Calculated properties

MS2 gives rock-salt columbium carbide (Fm-3m) an E_f of -0.60 eV per atom. In experiments on it, the formation enthalpy is -134.9 kJ/mol, or -0.6991 eV/atom (298 K).

rev-vdW-DF2 gives a sheet of PbAt2 an E_f of -0.62 eV per atom.

PBEsol gives Ga2HgZnNi2 (P-4m2) (2:2 superlattice) an E_f of -0.18 eV per atom.

SevenNet-l3i5 (machine-learned potential) gives AuAgCa4O6 (C2/m) (2:2 superlattice) an E_f of -1.96 eV per atom.

LDA gives NiAg (Cmmm) (remark: doubtful: it includes the strain energy of another functional's geometry) an E_f of 0.19 eV per atom.

HSE06 gives SiSe2 (I-42d) an E_f of -0.50 eV per atom. In the lab, SiSe2 (phase not stated) shows a formation enthalpy of -177.6 kJ/mol, or -0.6136 eV/atom (single crystal, 298.15 K, fluorine combustion calorimetry).

LDA predicts that Hg2Ge2SeS (P2_1/m) (2:2 superlattice) (remark: doubtful: it includes the strain energy of another functional's geometry) has an E_f of -0.15 eV per atom.

r2SCAN gives GaAlTe2 (P4/mmm) (3:3 superlattice) an E_f of -0.23 eV per atom.

LDA gives Cu2MgSr (P4/mmm) (remark: doubtful: it includes the strain energy of another functional's geometry) an E_f of 0.14 eV per atom.

r2SCAN predicts that Cd2HgMgSe4 (I-4) (1:1 superlattice) has an E_f of -0.80 eV per atom.

PBEsol predicts that L12 MnNi3 (Pm-3m) has an E_f of -0.09 eV per atom.

BEEF-vdW gives TaNbB4 (P6/mmm) (2 + 2 superlattice) an E_f of -0.70 eV per atom.

TM gives Ti2Co4CuRh (P4/mmm) (2 + 2 superlattice) (remark: doubtful: it includes the strain energy of another functional's geometry) an E_f of -0.28 eV per atom.

PBEsol gives Cd2Ag2RbCsSe4 (P-4m2) (1:1 superlattice) an E_f of -0.67 eV per atom.

r2SCAN predicts that PbSnW6 (F4_132) (2:2 superlattice) has an E_f of 0.61 eV per atom.

r2SCAN gives Pd4Al3Ga3 (P2/c) (2 + 2 superlattice) an E_f of -0.68 eV per atom.

r2SCAN gives Pb2Si5Ge5 (P-1) (2 + 2 superlattice) an E_f of 0.17 eV per atom.

PET-OMAD-S (machine-learned potential) predicts that Zr2Pd4ZnGa (P-3m1) (1 + 1 superlattice) has an E_f of -0.73 eV per atom.

HSE06 gives NbTiC (P3m1) (3:3 superlattice) an E_f of -0.69 eV per atom.

HSE06 predicts that rutile VO2 (P42/mnm) (remark: doubtful: it includes the strain energy of another functional's geometry) has an E_f of -2.52 eV per atom. In experiments on VO2 (P42/mnm), the formation enthalpy is -713 kJ/mol (tetragonal).

PET-OMAD-S (machine-learned potential) gives Pb2MgCaBa2 (Pmc2_1) (1:1 superlattice) an E_f of -0.55 eV per atom.

PBEsol predicts that rock-salt scandium(III) nitride (Fm-3m) has an E_f of -2.09 eV per atom. When it is measured, the formation enthalpy is -285 kJ/mol (298 K).

PBEsol predicts that titanium tin carbide MAX phase has an E_f of -0.82 eV per atom.

RPA@r2SCAN gives silver selenogallate (P-4m2) an E_f of -0.51 eV per atom. In the lab, AgGaSe2 (I-42d) shows a formation enthalpy of -239.4 kJ/mol (298 K, EMF).